First-principles data

When a slab model of the orthorhombic Pbcn HfO2 (101) surface (free-standing, 8 cation layers) (indexed on a 4.9 × 5.7 × 5.2 Å cell, bare) is calculated with LDA on r²SCAN+rVV10 geometries (remark: not checked against measurements; it may have no barrier to the lower form; only metastable), the surface formation energy (mean of both faces) is 1.77 J/m², the relative energy with the bulk monoclinic (P21/c) phase set to zero is 748.7 meV per cation and the abs. face-to-face vacuum-level offset is 0.00 eV.
When an unsupported (001) nanosheet comprising 6 cationic layers of t-Hf0.5Zr0.5O2 (P42/nmc) (indexed on a 3.6 × 3.6 × 5.2 Å cell, Hf and Zr in alternate planes, with 2 × (O added as a peroxide) on each face per 26 Å² cell) is calculated with one-shot HSE06 on r²SCAN+rVV10 orbitals and geometries (remark: not checked against measurements; it may have no barrier to the lower form; only metastable), the surface formation energy (mean of both faces, relative to the crystal and free O2 at 0 K) is 1.95 J/m² and the ΔE vs. bulk m-phase (P21/c) and free O2 at 0 K is 645.7 meV per cation.
We ran RPBE on rescaled PBEsol geometries on the (7 11 9) surface of NTi (Fm-3m) (unreconstructed, vicinal to Ti-ended (111), second lowest-energy edge termination in PBEsol at midway chemical potentials, whose least coordinated atom is Ti with 2 neighbours, stoichiometric) (remark: not checked against measurements) and found that its surface formation energy (chemical potentials midway between the pure elements' limits) is 3.19 J/m².
We ran r²SCAN+rVV10 on a free-standing (100) film of 6 cation layers cut from rutile (P42/mnm) SnO2 (2×1 cell, with 1 × (3 O replaced by 2 N) on each face per 30 Å² cell) (remark: not checked against measurements) and found that its surface formation energy (mean of both faces, relative to the crystal and free NH3 and H2O at 0 K) is 3.87 J/m², its energy relative to the bulk rutile (P42/mnm) phase and free NH3 and H2O at 0 K is 1222.8 meV per cation, its reaction energy ΔE of the bare slab with NH3, giving off H2O, per 3 O removed and 2 N incorporated (ΔE < 0 favourable) is 4.147 eV, its abs. face-to-face vacuum-level offset is 0.00 eV and its shift in bulk-based ionization potential from the bare-slab value (averaged over both surfaces) is -1.42 eV.
We ran LDA on rescaled PBEsol geometries on the (13 11 -1) surface of Ir (Fm-3m) (unreconstructed, vicinal to (110)) (remark: not checked against measurements) and found that its surface formation energy is 3.54 J/m².
Experimentally, Pt (Fm-3m) has a mean surface energy of 2.28 J/m² (at the melting point). We ran r²SCAN+rVV10 on rescaled PBEsol geometries on the (301) surface of Pt (Fm-3m) (unreconstructed, vicinal to (100)) (remark: not checked against measurements) and found that its surface formation energy is 2.46 J/m².
When a free-standing (001) film of 10 cation layers cut from rutile (P42/mnm) TiO2 (2×2 cell, with 4 × (O replaced by 2 F) on each face per 84 Å² cell) is calculated with one-shot HSE06 on r²SCAN+rVV10 orbitals and geometries (remark: not checked against measurements), the surface formation energy (mean of both faces, relative to the crystal and free HF and H2O at 0 K) is -0.24 J/m², the oxygen-to-fluorine substitution energy of the bare film per O replaced by 2 F (reactant HF, byproduct H2O, negative if favorable) is -2.041 eV and the shift in bulk-based ionization potential from the bare-slab value (averaged over both surfaces) is 2.68 eV.
We ran r²SCAN on r²SCAN+rVV10 geometries on a (100) slab in vacuum with 6 cation layers cleaved from bulk θ-Al2O3 (space group C2/m) (indexed on a 11.8 × 2.9 × 5.6 Å cell, 2×1 cell, with 1 × (3 O replaced by 2 N) on each face per 33 Å² cell) (remark: not checked against measurements) and found that its surface formation energy (mean of both faces, relative to the crystal and free NH3 and H2O at 0 K) is 4.49 J/m², its energy referenced to the bulk α phase (corundum structure, space group R-3c) and free NH3 and H2O molecules at 0 K is 814.8 meV per cation, its bulk polymorph energy of the parent structure relative to α (corundum, R-3c) is 54.6 meV per cation, its reaction energy ΔE of the bare slab with NH3, giving off H2O, per 3 O removed and 2 N incorporated (ΔE < 0 favourable) is 7.503 eV and its abs. face-to-face vacuum-level offset is 0.00 eV.